DFT results

| formula | symmetry | case | method | remark | result |
|---|---|---|---|---|---|
| HfZrNb<sub>2</sub>Si<sub>2</sub> | I4mm | (100)-oriented surface, 3.8 Å thick layer | rev-vdW-DF2 | - | density of states N(E) averaged over approximately E<sub>F</sub> ± 0.2 eV 1.361 states/eV per atom |
| NiCuAl | Cmcm | - | DFT-HSE06 | - | density of states N(E) averaged over approximately E<sub>F</sub> ± 0.2 eV 0.206 states/eV per atom |
| PdNiIn3 | P-3m1 | - | rMS-RPBEl | - | density of states N(E) averaged over approximately E<sub>F</sub> ± 0.2 eV 0.314 states/eV per atom |
| Ba2NiGe | R3m | - | WC | - | density of states N(E) averaged over approximately E<sub>F</sub> ± 0.2 eV 0.710 states/eV per atom; average v<sub>F</sub> 2.837 10⁵ m/s |
| Ca2MgPd2 | Immm | (100) surface, 10.8 Å film | DFT-r2SCAN | - | density of states N(E) averaged over approximately E<sub>F</sub> ± 0.2 eV 0.462 states/eV per atom |
| Ca3AuSn3Ge2 | P-62m | (10-10) surface, 19.6 Å film | HISS | - | density of states N(E) averaged over approximately E<sub>F</sub> ± 0.2 eV 0.297 states/eV per atom |
| IrNi<sub>3</sub>B<sub>2</sub> | - | (100) film, ~11 Å thick ({111} of the parent cubic lattice) | DFT-HSE06 | - | density of states N(E) averaged over approximately E<sub>F</sub> ± 0.2 eV 0.315 states/eV per atom |
| WMo<sub>10</sub> | C2/m | (100)-oriented surface, 14.3 Å thick layer | DFT-PBEsol | - | density of states N(E) averaged over approximately E<sub>F</sub> ± 0.2 eV 0.751 states/eV per atom |
| Y<sub>2</sub>SnN | R-3m | (11-20)-oriented surface, 5.2 Å thick layer | mBEEF | - | density of states N(E) averaged over approximately E<sub>F</sub> ± 0.2 eV 0.791 states/eV per atom |
| Zr2Ir6B | Fm-3m | - | DFT-PBEsol | - | density of states N(E) averaged over approximately E<sub>F</sub> ± 0.2 eV 0.384 states/eV per atom |
| Ca2Rh | Fm-3m | (111) surface, 7.9 Å film | optB86b-vdW | - | density of states N(E) averaged over approximately E<sub>F</sub> ± 0.2 eV 0.810 states/eV per atom |
| IrCo3Ni2 | P3m1 | - | DFT (LDA) | - | density of states N(E) averaged over approximately E<sub>F</sub> ± 0.2 eV 1.385 states/eV per atom; spin polarisation near the Fermi level -30.72 %; largest atomic spin magnetic moment 1.608 Bohr magnetons |
| Ti4CuAl3 | R3m | (11-20) surface, 4.3 Å film | HSE03 | doubtful: the k-mesh, or the interpolation on it, may be too coarse | density of states N(E) averaged over approximately E<sub>F</sub> ± 0.2 eV 0.726 states/eV per atom |
| Hf<sub>5</sub>RuRh<sub>4</sub> | P4/mmm | (110)-oriented surface, 4.6 Å thick layer | DFT-HSE06 | doubtful | density of states N(E) averaged over approximately E<sub>F</sub> ± 0.2 eV 0.462 states/eV per atom |
| Hf<sub>2</sub>ZrN<sub>2</sub> | R3m | - | TASK | - | density of states N(E) averaged over approximately E<sub>F</sub> ± 0.2 eV 0.477 states/eV per atom |
| W<sub>2</sub>RuPt | I4/mmm | (100)-oriented surface, 3.9 Å thick layer | DFT-HSE06 | - | density of states N(E) averaged over approximately E<sub>F</sub> ± 0.2 eV 0.542 states/eV per atom |
| Ca<sub>6</sub>Mg<sub>5</sub>Al | Immm | (001)-oriented surface, 8.2 Å thick layer | DFT-r2SCAN | - | density of states N(E) averaged over approximately E<sub>F</sub> ± 0.2 eV 0.812 states/eV per atom |
| TiCoNiCu | P4mm | - | DFT-HSE06 | - | density of states N(E) averaged over approximately E<sub>F</sub> ± 0.2 eV 0.208 states/eV per atom; spin polarisation near the Fermi level 10.47 %; largest atomic spin magnetic moment 1.596 Bohr magnetons |
| platinum monoboride (PtB) | P-3m1 | (10-10)-oriented surface, 15.9 Å thick layer | MS-B86bl | - | density of states N(E) averaged over approximately E<sub>F</sub> ± 0.2 eV 0.186 states/eV per atom |
| Sc<sub>2</sub>Co<sub>3</sub>Si | P6<sub>3</sub>/mmc | (10-10)-oriented surface, 4.3 Å thick layer | HISS | - | density of states N(E) averaged over approximately E<sub>F</sub> ± 0.2 eV 0.319 states/eV per atom; largest atomic spin magnetic moment 1.894 Bohr magnetons |
| LaAg<sub>4</sub>Al<sub>2</sub> | I4/mmm | (100)-oriented surface, 7.0 Å thick layer | DFT-HSE06 | doubtful | density of states N(E) averaged over approximately E<sub>F</sub> ± 0.2 eV 0.423 states/eV per atom |
| Sc<sub>3</sub>RhAl<sub>3</sub>Sn<sub>2</sub> | P-62m | - | DFT-PBEsol | doubtful | density of states N(E) averaged over approximately E<sub>F</sub> ± 0.2 eV 0.304 states/eV per atom |
| Sc<sub>2</sub>NiCu<sub>6</sub> | C2/m | (100)-oriented surface, 10.9 Å thick layer | DFT-HSE06 | - | density of states N(E) averaged over approximately E<sub>F</sub> ± 0.2 eV 0.322 states/eV per atom |
| BaInGe | P3m1 | (11-20)-oriented surface, 4.6 Å thick layer | DFT-HSE06 | - | density of states N(E) averaged over approximately E<sub>F</sub> ± 0.2 eV 0.775 states/eV per atom |